Computed values

Within r2SCAN meta-GGA, Zn$_5$SSe$_3$Te (space group #160) is found to have a density of states within about 0.2 eV of the Fermi energy of 0.148 states/eV per atom. In2NP (space group R3m) was studied in vdW-DF-cx, where its density of states within about 0.2 eV of the Fermi energy equals 0.130 states/eV per atom. Within HSE06 hybrid DFT, HgGaSe2 (space group I4/mcm) is found to have a density of states within about 0.2 eV of the Fermi energy of 0.325 states/eV per atom. Within TASK, GdNiO2 (space group P4/mmm) is found to have a density of states within about 0.2 eV of the Fermi energy of 0.113 states/eV per atom, a near-E$_F$ spin polarization of 66.32 % and a largest atomic spin magnetic moment of 6.756 Bohr magnetons. Mo$_2$Co$_3$Al (space group #65) (lattice fixed to that of Ti$_2$Co$_3$Al) was studied in GGA-PBEsol, where its density of states within about 0.2 eV of the Fermi energy equals 1.075 states/eV per atom. Sr$_2$AgAuBi$_2$ (space group #115) (uniaxial strain ∥ [100]: +2%, transverse dimensions constant) was studied in v2-sregTM, where its density of states within about 0.2 eV of the Fermi energy equals 0.089 states/eV per atom. Mn$_4$CuC$_2$As (space group #187) was studied in r2SCAN+rVV10, where its density of states within about 0.2 eV of the Fermi energy equals 0.389 states/eV per atom, its near-E$_F$ spin polarization equals -20.20 % and its largest atomic spin magnetic moment equals 2.640 Bohr magnetons. NiGe$_2$ (space group #12) was studied in r2SCAN meta-GGA, where its density of states within about 0.2 eV of the Fermi energy equals 0.314 states/eV per atom. WPtS3Te (space group P3m1) was studied in LAK, where its density of states within about 0.2 eV of the Fermi energy equals 0.373 states/eV per atom. A15 V$_3$Pd (+1.12% shear, axes [001] and [110]) was studied in HSE06 hybrid DFT, where its density of states within about 0.2 eV of the Fermi energy equals 1.129 states/eV per atom, its strain energy per atom equals 0.411 meV atom⁻¹ and its shear stress equals 0.878 GPa. MoNb$_2$C (space group #63) was studied in WC, where its density of states within about 0.2 eV of the Fermi energy equals 0.686 states/eV per atom. Within r2SCAN+SOC, Pd4AuCuSn4 (space group Pm) (+3.6% uniaxial strain along [010]) is found to have a density of states within about 0.2 eV of the Fermi energy of 0.330 states/eV per atom.